First-principles data

BiNaO2 [P4mm], pressurized to 7.5 GPa
functional: HSE06@PBE
calculated band gap: 1.34 eV